Q: What does DFT (PBEsol) give for a (100)-oriented surface of CuIrS2 (P2/m, #10) (17.7 Å slab)?
A: The γ_surf is 0.95 J/m^2.